Task: estimate the DFT-PBEsol result for a (110)-oriented theta-Al2O3 surface (11.3 Å film).
Answer: electron affinity χ 2.81 eV
In experiments on Al2O3 (phase not stated), the electron affinity is 1.92 eV.

Task: estimate the DFT-PBE result for a (11-20)-oriented WZ GaAs surface (12.0 Å film).
Answer: electron affinity χ 3.84 eV
Measurements on GaAs (F-43m) find an electron affinity of 4.07 eV (300 K).

Task: estimate the DFT (LDA) result for the (110) surface of NaAlAsI [Fmmm] (8.8 Å film).
Answer: electron affinity χ 3.91 eV

Q: What does HSE06@PBE give for a (010)-oriented O5 Ta2 surface [Cmmm, No. 65] (6.6 Å film)?
A: The electron affinity χ is 3.11 eV.
As measured, O5 Ta2 (phase not stated) has an electron affinity of 3.3 eV.